Computed values

a shorted capacitor of wurtzite Al0.67Sc0.33N (0001) between W(110) electrodes, 8 cation planes thick, ordered alloy with zigzag chains of the rarer cation, bcc W strained to fit the film, abrupt single-domain model, with 1/3 N added for each outermost cation at its top interface, polarized away from the top interface, at the interface that the polarization points away from by r2SCAN+rVV10 (remark: not checked against measurements) -> 2D density of Sc(film)···W(electrode) close contacts 14.5 per nm², d_min(Sc_film–W_electrode) 2.80 angstrom, mean interfacial bond length between film Sc and electrode W 3.33 angstrom